Computed values

## Al (aluminum) (No. 157), Pb_Al center (site 1 of 4), 1-in-54 replacement
DFT (r2SCAN) results
substitution energy E_sub: 1.80 eV

## Fe₃CrNb₂ (No. 194), Hf_Nb center, 1-in-12 replacement
DFT (PBEsol) results
substitution energy E_sub: -0.25 eV

## MgCdZnO3 (C2/m), Ag substituting for Mg, 1 in 6
vdW-DF-C09 results
remark: doubtful: it includes the strain energy of another functional's geometry
substitution energy E_sub: 6.03 eV

## Al₅Ga₃Sr₂ (No. 21), Zn_Al center (site 2 of 4), 1-in-15 replacement
DFT (r2SCAN) results
substitution energy E_sub: -0.14 eV